Simulation summary

Formula, Space group, System, Method, Remark, Result
orthorhombic Ru3Ni, "Cmmm, orthorhombic", on the lattice of Fe3Ni, HSE06, -, density of states within about 0.2 eV of the Fermi level 0.927 states/eV per atom; mean Fermi velocity 4.313 10⁵ m/s
Chevrel-phase UMo6S8, -, "+3% biaxial strain in the (10-10) plane, other dimensions held", PBEsol+D3(BJ)-ATM, -, density of states within about 0.4 eV of the Fermi level 0.602 states/eV per atom; spin polarisation near the Fermi level 65.17 %
orthorhombic Hf5ZrZn2O2, "Amm2, orthorhombic", at 16 GPa, HSE06, -, density of states within about 0.2 eV of the Fermi level 0.387 states/eV per atom
monoclinic Pb3Zn2Te5, "Cm, monoclinic", -, PET-OMat-S (machine-learned potential), doubtful: it relaxed to a cell whose proportions differ from the given one's by over 8%; without LO-TO splitting, highest zone-center phonon 176 cm⁻¹
monoclinic Gd2Si2O7, "C2/m, monoclinic", -, r2SCAN, doubtful, hole mass (harmonic mean over directions) 2.319 m_e
trigonal Sn3Zr2SSe9, "P3m1, trigonal", +3% uniaxial strain along [11-20], HSE06+D3, -, volume 26.4 Å³ per atom
IrNi5, P-62m, +1.5% biaxial strain in the (0001) plane, PBEsol+DMFT, -, largest lasting moment of a d shell in the paramagnet 0.299 μB; largest instantaneous moment of a d shell 1.062 μB; mass enhancement of the quasiparticles 1.785
NdMgPO, R-3m, -, PBEsol, -, largest spin moment on one atom 2.846 μB
Ga4BAs4Sb, R3m, -, LDA, -, density of states within about 0.2 eV of the Fermi level 0.049 states/eV per atom
tetragonal Cr3Pt4Cu, "P4/mmm, tetragonal", -, LDA, not the ground state; doubtful, magnetic moment 0.00 μB per atom
ZnMnAsO, P4/nmm, spins up-up-down-down, PBEsol, -, calculated band gap 0.00 eV
monoclinic Pb4AtI7, "Cm, monoclinic", -, rVV10, -, formation energy -0.96 eV per atom
InBSb2, R3m, -, optB86b-vdW, doubtful: it includes the strain energy of another functional's geometry, formation energy 0.45 eV per atom
rhombohedral CsCuF6, "R-3, rhombohedral", "+1.5% biaxial strain in the (10-10) plane, other dimensions held", PET-OMAD-S (machine-learned potential), -, "energy relative to the unstrained cell 0.776 meV/atom; mean in-plane stress, positive in tension 0.476 GPa"
triclinic C14H12N2O4, "P-1, triclinic", at 1.5 GPa, rVV10, without LO-TO splitting, highest zone-center phonon 3165 cm⁻¹
monoclinic Ag2SbAlTe4, "C2, monoclinic", -, HSE06, -, electron effective mass 0.53 electron masses
FePtNi2, P4/mmm, -, rSCAN, doubtful, mean Fermi velocity 3.849 10⁵ m/s
orthorhombic CuCoSnTe4, "Imma, orthorhombic", -, LDA, doubtful: it includes the strain energy of another functional's geometry, formation energy -0.04 eV per atom
orthorhombic CrRhNi2, "F222, orthorhombic", +2.4% biaxial strain in the (001) plane, PBEsol, doubtful: it relaxed to a cell whose proportions differ from the given one's by over 8%, magnetic moment 0.00 μB per atom
cubic Cs2CaPbBr6, "Fm-3m, cubic", -, vdW-DF-cx, -, hole mass (harmonic mean over directions) 1.198 m_e
monoclinic La3Cu2Zn4, "C2/m, monoclinic", +1.2% shear strain between [100] and [010], HISS, -, calculated band gap 0.00 eV
tetragonal BaSr2CaMg4Co4Sn8, "I4/mmm, tetragonal", -, r2SCAN, -, formation energy -0.17 eV per atom
orthorhombic Ta4IrRhCo2, "Amm2, orthorhombic", on the lattice of Zr4IrRhCo2, PBEsol, -, density of states within about 0.2 eV of the Fermi level 0.977 states/eV per atom; spin polarisation near the Fermi level -2.78 %; largest spin moment on one atom 1.226 μB
tetragonal Pt4FeZn3, "I4/mmm, tetragonal", -, r2SCAN, -, volume 14.2 Å³ per atom
monoclinic Mg2TiGeO6, "C2/m, monoclinic", -, PBE0, -, calculated smallest direct gap 4.857 eV
MgAu2Ga, Fm-3m, "+2.4% biaxial strain in the (001) plane, other dimensions held", PET-MAD-S 1.6 (machine-learned potential), -, "energy relative to the unstrained cell 9.614 meV/atom; mean in-plane stress, positive in tension 3.505 GPa"
trigonal Pt3TeSSe4, "P3m1, trigonal", -, r2SCAN+D3(BJ), -, formation energy -0.42 eV per atom
orthorhombic Cd3Zn2S2Te3, "Imm2, orthorhombic", -, BEEF-vdW, -, electron effective mass 0.07 electron masses
NiAs-type PtSn, P63/mmc, -, AM05, -, density of states within about 0.2 eV of the Fermi level 0.361 states/eV per atom; mean Fermi velocity 9.863 10⁵ m/s
rhombohedral Y3C2, "R-3m, rhombohedral", -1.6% biaxial strain in the (11-20) plane, r2SCAN, -, volume 20.9 Å³ per atom
cubic TlMnF3, "Pm-3m, cubic", "+2% uniaxial strain along [001], other dimensions held", B3PW91, -, magnetic moment 0.00 μB per atom
CoRu, P-3m1, -, HSE06, doubtful, volume 13.3 Å³ per atom